Simulation summary

CdZn3Se2Te2 (space group Pm), (010)-plane biaxial strain: -2.4% by HSE06 → longest distance from Se to its first shell of neighbours 2.644 Å, strain normal to the (010) plane 1.978 %
Sc3BiSeTe5 (space group Cm), (100)-plane biaxial strain: +2% by r2SCAN+rVV10 → longest distance from Se to its first shell of neighbours 3.366 Å, strain normal to the (100) plane -1.459 %
InGa5Se5S (space group Cm), P = 2 GPa by r2SCAN+D3(BJ) → longest distance from Se to its first shell of neighbours 2.617 Å, change in volume -5.569 %
ZrSe3 (space group P21/m), uniaxial strain ∥ [010]: +2% by r2SCAN+D3(BJ) → longest distance from Se to its first shell of neighbours 2.881 Å, mean transverse strain -0.469 %